We ran GGA-PBEsol on Ti3MoGa2(01-12) surface in P-3m1, No. 164 and found that its surface energy is 2.26 J/m².